{"compound": "ordered GaP₀.₂₅As₀.₇₅", "space_group": "P3m1", "system": "neutral P_As (site 2 of 6), 48-atom cell, from the pure elements", "method": "PET-OMat-S (machine-learned potential)", "formation energy [eV]": -0.2}